Calculated properties

amorphous indium gallium zinc oxide with an atomic ratio of In:Ga:Zn = 1:4:1, O atom (bonded to 1 In and 2 Ga; 3.33 Å from the defect) at interstitial H (charge -1; as H on metal; nearest metals Ga at 1.5 Å, Ga at 2.6 Å, Ga at 2.6 Å, In at 2.9 Å and Zn at 3.2 Å) by DFT-r2SCAN (remark: such values missed their lab check; a learned potential made the glass; usually not the lowest form at this charge; includes a lasting rearrangement of the glass) -> quadrupole coupling C_Q of ¹⁷O 5.37 MHz, field-gradient asymmetry η 0.52
a-In-Ga-O (cation ratio In:Ga = 1:5), O atom (bonded to 3 Ga; 3.14 Å from the defect) at interstitial H (charge -1; as a hydroxyl; nearest metals Ga at 2.2 Å, Ga at 2.3 Å, Ga at 2.3 Å, Ga at 2.6 Å and Ga at 2.7 Å) by HSE06 on r2SCAN geometries (remark: such values missed their lab check; a learned potential made the glass; metals trap two of the electrons, and in HSE06 such forms are almost never as stable as charge +1; includes a lasting rearrangement of the glass) -> quadrupole coupling C_Q of ¹⁷O 5.79 MHz
a-Ga-Zn-O (cation ratio Ga:Zn = 1:5), O atom (bonded to 3 Zn; to 4 Zn without the defect; 2.36 Å from the defect) at an O vacancy (charge +2; the missing O was bonded to 4 Zn; nearest metals Zn at 2.1 Å, Zn at 2.6 Å, Zn at 2.7 Å, Zn at 2.8 Å and Zn at 3.4 Å) by DFT-r2SCAN (remark: such values missed their lab check; a learned potential made the glass) -> quadrupole coupling C_Q of ¹⁷O 2.91 MHz, field-gradient asymmetry η 0.44
a-In-Ga-O (cation ratio In:Ga = 3:1), O atom (bonded to 4 In at 2.14 to 2.15 Å), quenched sample no. 6, free of defects by r2SCAN with semicore states (remark: such values missed their lab check; a learned potential made the glass) -> quadrupole coupling C_Q of ¹⁷O -2.01 MHz
amorphous In-Zn oxide (In:Zn = 1:2), O atom (bonded to 1 In and 4 Zn; 3.00 Å from the defect) at interstitial H (charge -1; as H on metal; nearest metals Zn at 1.9 Å, In at 1.9 Å, Zn at 1.9 Å, Zn at 3.2 Å and Zn at 3.2 Å) by LAK on r2SCAN geometries (remark: such values missed their lab check; a learned potential made the glass; usually not the lowest form at this charge; includes a lasting rearrangement of the glass) -> quadrupole coupling C_Q of ¹⁷O -1.43 MHz
amorphous In-Ga-Zn oxide (In:Ga:Zn = 2:3:1), O atom (bonded to 2 Ga and 1 Zn at 1.88 to 1.98 Å), defect-free, quenched sample 8 by r2SCAN with semicore states (remark: such values missed their lab check; a learned potential made the glass) -> quadrupole coupling C_Q of ¹⁷O 5.26 MHz
amorphous indium gallium zinc oxide with an atomic ratio of In:Ga:Zn = 1:3:2, O atom (bonded to 2 In, 1 Ga and 1 Zn; to 2 In and 1 Ga without the defect; 3.34 Å from the defect) at an O vacancy (charge 0; the missing O was bonded to 1 In and 2 Ga; nearest metals Ga at 1.6 Å, Ga at 1.8 Å, In at 2.5 Å, Ga at 3.0 Å and Zn at 3.2 Å) by HSE06 on r2SCAN geometries (remark: such values missed their lab check; a learned potential made the glass) -> quadrupole coupling C_Q of ¹⁷O 4.05 MHz
amorphous phase of InGaZnO4 (270 K/ps quench), O atom (bonded to 1 Ga and 3 Zn; 3.22 Å from the defect) at an O vacancy with one H 3.6 Å away (charge -1; as H on metal; the missing O was bonded to 2 In and 1 Ga; the metals nearest to the vacant site are Zn at 1.5 Å, In at 1.9 Å, Zn at 2.1 Å, Zn at 2.6 Å and Ga at 3.0 Å) by LAK on r2SCAN geometries (remark: such values missed their lab check; a learned potential made the glass; metals trap two of the electrons, and in HSE06 such forms are almost never as stable as charge +1; includes a lasting rearrangement of the glass) -> quadrupole coupling C_Q of ¹⁷O -2.18 MHz
a-Ga-Zn-O (cation ratio Ga:Zn = 5:1), O atom (bonded to 2 Ga and 1 Zn; 2.23 Å from the defect) at interstitial H (charge -1; as a hydroxyl; nearest metals Ga at 2.4 Å, Ga at 2.6 Å, Ga at 2.7 Å, Zn at 3.0 Å and Ga at 3.2 Å) by LAK on r2SCAN geometries (remark: such values missed their lab check; a learned potential made the glass; metals trap two of the electrons) -> quadrupole coupling C_Q of ¹⁷O 4.12 MHz
amorphous In-Zn oxide (In:Zn = 2:1), O atom (bonded to 2 In and 2 Zn at 1.97 to 2.35 Å), defect-free, quenched sample 5 by r2SCAN with semicore states (remark: such values missed their lab check; a learned potential made the glass) -> quadrupole coupling C_Q of ¹⁷O 4.25 MHz
amorphous In-Zn oxide (In:Zn = 5:1), O atom (bonded to 2 In and 1 Zn at 2.07 to 2.10 Å), defect-free, quenched sample 3 by LAK on r2SCAN geometries (remark: such values missed their lab check; a learned potential made the glass) -> quadrupole coupling C_Q of ¹⁷O -3.91 MHz
amorphous indium gallium zinc oxide with an atomic ratio of In:Ga:Zn = 3:2:1, O atom (bonded to 1 In, 1 Ga and 2 Zn at 1.88 to 2.38 Å), quenched sample no. 6, free of defects by r2SCAN with semicore states (remark: such values missed their lab check; a learned potential made the glass) -> quadrupole coupling C_Q of ¹⁷O -3.09 MHz
a-In-Zn-O (cation ratio In:Zn = 1:1), O atom (bonded to 1 In and 3 Zn at 1.91 to 2.17 Å), quenched sample no. 5, free of defects by r2SCAN with semicore states (remark: such values missed their lab check; a learned potential made the glass) -> quadrupole coupling C_Q of ¹⁷O 1.80 MHz
amorphous indium gallium zinc oxide with an atomic ratio of In:Ga:Zn = 3:1:1, O atom (bonded to 3 In and 1 Zn; 3.71 Å from the defect) at an O vacancy (charge +2; the missing O was bonded to 4 In; nearest metals In at 2.2 Å, In at 2.5 Å, In at 2.6 Å, In at 2.7 Å and In at 3.1 Å) by HSE06 on r2SCAN geometries (remark: such values missed their lab check; a learned potential made the glass) -> quadrupole coupling C_Q of ¹⁷O -2.32 MHz
a-In-Ga-O (cation ratio In:Ga = 2:1), O atom (bonded to 3 In and 1 Ga; 3.69 Å from the defect) at an O vacancy holding one H (charge -1; as H on metal; the missing O was bonded to 1 In and 2 Ga; nearest metals In at 1.5 Å, Ga at 2.1 Å, Ga at 2.1 Å, In at 3.2 Å and Ga at 3.4 Å) by HSE06 on r2SCAN geometries (remark: such values missed their lab check; a learned potential made the glass; the structure isn't a minimum in HSE06; it may ionize in a larger cell; metals trap two of the electrons, and in HSE06 such forms are almost never as stable as charge +1) -> quadrupole coupling C_Q of ¹⁷O 2.85 MHz
a-In-Ga-O (cation ratio In:Ga = 1:1), O atom (bonded to 2 In and 1 Ga at 1.83 to 2.16 Å), quenched sample no. 5, free of defects by LAK on r2SCAN geometries (remark: such values missed their lab check; a learned potential made the glass; the sign means little, as η is near 1) -> quadrupole coupling C_Q of ¹⁷O 3.40 MHz
amorphous In-Ga-Zn oxide (In:Ga:Zn = 1:1:4), O atom (bonded to 2 In and 1 Zn; 3.41 Å from the defect) at an O vacancy holding one H (charge -1; as H on metal; the missing O was bonded to 1 Ga and 2 Zn; nearest metals Zn at 1.4 Å, Ga at 1.8 Å, Zn at 2.0 Å, Zn at 3.4 Å and In at 3.6 Å) by HSE06 on r2SCAN geometries (remark: such values missed their lab check; a learned potential made the glass; it may ionize in a larger cell; metals trap two of the electrons, and in HSE06 such forms are almost never as stable as charge +1) -> quadrupole coupling C_Q of ¹⁷O 6.30 MHz
amorphous Ga-Zn oxide (Ga:Zn = 1:1), O atom (bonded to 2 Ga and 1 Zn; 2.04 Å from the defect) at an O vacancy (charge 0; the missing O was bonded to 2 Ga and 2 Zn; nearest metals Ga at 1.2 Å, Ga at 1.6 Å, Zn at 2.4 Å, Zn at 2.4 Å and Zn at 3.4 Å) by HSE06 on r2SCAN geometries (remark: such values missed their lab check; a learned potential made the glass) -> quadrupole coupling C_Q of ¹⁷O 5.71 MHz
a-Ga-Zn-O (cation ratio Ga:Zn = 2:1), O atom (neighbours Ga at 1.97 Å (which has 4 O), Zn at 1.97 Å (4 O), Zn at 2.10 Å (4 O), Zn at 2.11 Å (4 O); 3.89 Å from the defect) at an O vacancy (charge 0; the missing O was bonded to 3 Ga; nearest metals Ga at 1.6 Å, Ga at 1.7 Å, Zn at 3.4 Å, Zn at 3.4 Å and Ga at 3.5 Å) by DFT-r2SCAN (remark: such values missed their lab check; a learned potential made the glass; includes a lasting rearrangement of the glass; the sign means little, as η is near 1) -> quadrupole coupling C_Q of ¹⁷O 3.52 MHz, field-gradient asymmetry η 0.95
amorphous In-Ga oxide (In:Ga = 1:2), O atom (bonded to 1 In and 2 Ga; 2.40 Å from the defect) at an O vacancy holding one H (charge -1; as H on metal; the missing O was bonded to 1 In and 3 Ga; nearest metals Ga at 1.7 Å, Ga at 1.9 Å, Ga at 2.2 Å, In at 2.5 Å and Ga at 3.4 Å) by DFT-r2SCAN (remark: such values missed their lab check; a learned potential made the glass; it may ionize in a larger cell; metals trap two of the electrons, and in HSE06 such forms are almost never as stable as charge +1) -> quadrupole coupling C_Q of ¹⁷O 5.27 MHz, field-gradient asymmetry η 0.60
amorphous indium gallium zinc oxide with an atomic ratio of In:Ga:Zn = 2:1:3, O atom (bonded to 1 In and 3 Zn at 1.97 to 2.14 Å), quenched sample no. 6, free of defects by LAK on r2SCAN geometries (remark: such values missed their lab check; a learned potential made the glass) -> quadrupole coupling C_Q of ¹⁷O 2.59 MHz
In2O3 with an amorphous structure, O atom (bonded to 3 In at 2.04 to 2.13 Å), quenched sample no. 7, free of defects by r2SCAN with semicore states (remark: such values missed their lab check; a learned potential made the glass) -> quadrupole coupling C_Q of ¹⁷O 5.13 MHz
a-Ga-Zn-O (cation ratio Ga:Zn = 1:2), O atom (bonded to 1 Ga and 3 Zn; to 3 Zn without the defect; 1.97 Å from the defect) at interstitial H (charge -1; as a hydroxyl; nearest metals Zn at 2.4 Å, Zn at 2.5 Å, Zn at 2.6 Å, Zn at 2.6 Å and Ga at 3.2 Å) by DFT-r2SCAN (remark: such values missed their lab check; a learned potential made the glass; metals trap two of the electrons, and in HSE06 such forms are almost never as stable as charge +1; includes a lasting rearrangement of the glass) -> quadrupole coupling C_Q of ¹⁷O -1.60 MHz, field-gradient asymmetry η 0.43